Simulation summary

[r2SCAN] NaS in Cmce, +2.25% shear strain between [100] and [010] (remark: doubtful: it relaxed to a cell whose proportions differ from the given one's by over 8%): m_e* = 0.64 m₀
[MVS] monoclinic Mg2SnO4 in C2/m, #12: m_e* = 0.33 m₀
[rVV10] rhombohedral PbZnTe2 in R3m, #160, ε_biax = -1% in the (0001) plane: m_e* = 0.33 m₀
[WC] rhombohedral Ca3SeO6 in R-3, #148: m_e* = 0.67 m₀
[HSE06] monoclinic RuAsTe in P21, #4: m_e* = 2.43 m₀
[PBEsol] rhombohedral TlSbF6 in R-3, #148: m_e* = 1.06 m₀
[rVV10] C18H12N4 in P-1, at 2 GPa: m_e* = 0.76 m₀
[rVV10] orthorhombic CTe2 in Pbcn, #60 (remark: doubtful): m_e* = 0.59 m₀